Simulation summary

Calculations on trigonal NbGaCoS5 (space group P-3m1, no. 164) with r²SCAN+rVV10 yield a formation energy of -0.8 eV/atom.